Computed values

According to LAK on r2SCAN geometries, an O atom (bonded to 1 In, 2 Ga and 1 Zn; 3.41 Å from the defect) at an O vacancy (charge +2; the missing O was bonded to 3 In and 1 Zn; nearest metals In at 2.2 Å, In at 2.3 Å, In at 2.6 Å, Zn at 2.7 Å and Ga at 3.1 Å) in amorphous InGaZnO4 (cooled at 3 K/ps) (remark: such values missed their lab check; a learned potential made the glass; the sign means little, as η is near 1) has a C_Q(¹⁷O) of 2.11 MHz.